Computed values

According to r2SCAN, MoMnF5 [C2/c] has a magnetic moment per atom of 0.3 Bohr magnetons per atom. According to PET-OMat-S (machine-learned potential), MnCoPt2Ni2 [P2/m] (remark: without LO-TO splitting) has a highest-frequency Γ mode without LO–TO splitting of 269 cm-1. According to SCAN, NiIrPt4Al8 [P2/m] has a DOS near EF (about ±0.4 eV) of 0.241 states/eV per atom. At the r²SCAN+rVV10 level, TlCrO2Cl2 [Pmm2] (spins ferromagnetic) shows a formation energy from the elements of -1.4 eV atom⁻¹. According to PBEsol, Pb3SeTe2 [I4/mmm] has a lowest Γ-point phonon frequency excluding acoustic modes (imaginary reported as negative) of -29.27 cm-1. According to r²SCAN-L, Ti3Ag3Pt2 [R-3m] (remark: doubtful: it includes the strain energy of another functional's geometry) has a formation energy from the elements of -0.2 eV atom⁻¹. According to HSE06, Mg3PdAu5Zn3 [Imm2] (under uniaxial strain of +1% in the [100] direction) has a theoretical bandgap energy of 0.0 eV. At the PBEsol level, MnCo2Ni9 [P4/mmm] shows a mean atomic volume of 11 Å³ per atom.